{"compound": "graphite (carbon)", "space_group": "No. 194", "system": "2D sheet, 3 layers thick", "method": "r²SCAN+rVV10", "cleavage energy [J/m2]": 0.41}
{"compound": "orthorhombic lead bromide", "space_group": "No. 64", "system": "2D sheet, 2 layers thick", "method": "r²SCAN+rVV10", "cleavage energy [J/m2]": 0.16}